Calculated properties

- cubic Bi1 Cd1 Cu1 in F-43m: MACE-MPA-0 (machine-learned potential) longitudinal sound velocity vl (polycrystalline) 2.921 km/s, shear sound speed (polycrystalline) 1.381 km/s, elastic-constant Debye temperature TD 161.9 K
- tetragonal Co1 Ga2 Ir1 in P4/mmm: DFT (PBEsol) longitudinal sound velocity vl (polycrystalline) 5.060 km/s, shear sound speed (polycrystalline) 2.561 km/s, elastic-constant Debye temperature TD 367.1 K
- RhNiCu2 in R-3m: DFT (PBEsol) longitudinal sound velocity vl (polycrystalline) 5.668 km/s, shear sound speed (polycrystalline) 2.917 km/s, elastic-constant Debye temperature TD 427.1 K
- cubic B1 Ir6 Sc2 in Fm-3m: PET-OMat-S (machine-learned potential) longitudinal sound velocity vl (polycrystalline) 5.121 km/s, shear sound speed (polycrystalline) 2.857 km/s, elastic-constant Debye temperature TD 387.8 K
- Ti3VMo4Pd4 in I4mm: DFT (PBEsol) longitudinal sound velocity vl (polycrystalline) 5.845 km/s, shear sound speed (polycrystalline) 2.993 km/s, elastic-constant Debye temperature TD 405.5 K
- cubic Al1 Rh1 Ru1 Ti1 in F-43m: PET-OMAD-S (machine-learned potential) longitudinal sound velocity vl (polycrystalline) 6.521 km/s, shear sound speed (polycrystalline) 3.708 km/s, elastic-constant Debye temperature TD 513.8 K
- orthorhombic Au2 Ba1 Cu1 Pt2 in Cccm: DFT (PBEsol) longitudinal sound velocity vl (polycrystalline) 3.635 km/s, shear sound speed (polycrystalline) 1.793 km/s, elastic-constant Debye temperature TD 223.3 K
- Mg2Y2Ag3Au in I4mm: DFT (PBEsol) longitudinal sound velocity vl (polycrystalline) 3.828 km/s, shear sound speed (polycrystalline) 1.938 km/s, elastic-constant Debye temperature TD 236.8 K
- K2LiRhF6 in Fm-3m: SevenNet-0 (machine-learned potential) longitudinal sound velocity vl (polycrystalline) 4.393 km/s, shear sound speed (polycrystalline) 2.104 km/s, elastic-constant Debye temperature TD 293.4 K
- monoclinic Fe1 Ni2 Pd3 in P2/m: DFT (PBEsol) (remark: doubtful: it relaxed to a cell whose proportions differ from the given one's by over 8%) longitudinal sound velocity vl (polycrystalline) 5.521 km/s, shear sound speed (polycrystalline) 2.885 km/s, elastic-constant Debye temperature TD 410.6 K
- monoclinic Ge2 O6 V1 in C2/c: DFT (PBEsol) longitudinal sound velocity vl (polycrystalline) 5.825 km/s, shear sound speed (polycrystalline) 3.045 km/s, elastic-constant Debye temperature TD 436.9 K
- In4GaP4As in Imm2: DFT (PBEsol) longitudinal sound velocity vl (polycrystalline) 4.787 km/s, shear sound speed (polycrystalline) 2.619 km/s, elastic-constant Debye temperature TD 298.2 K
- PtCo3 in Fmmm: DFT (PBEsol) longitudinal sound velocity vl (polycrystalline) 5.433 km/s, shear sound speed (polycrystalline) 2.872 km/s, elastic-constant Debye temperature TD 420.7 K
- Hf6VZn5 in Cmmm: DFT (PBEsol) longitudinal sound velocity vl (polycrystalline) 3.990 km/s, shear sound speed (polycrystalline) 1.950 km/s, elastic-constant Debye temperature TD 251.9 K
- orthorhombic Al4 Ga1 N1 P4 in Imm2: GFN1-xTB (tight binding) longitudinal sound velocity vl (polycrystalline) 6.785 km/s, shear sound speed (polycrystalline) 3.789 km/s, elastic-constant Debye temperature TD 464.8 K
- cubic Al1 Ir1 Ru1 Ti1 in F-43m: DFT (PBEsol) longitudinal sound velocity vl (polycrystalline) 6.257 km/s, shear sound speed (polycrystalline) 3.571 km/s, elastic-constant Debye temperature TD 493.2 K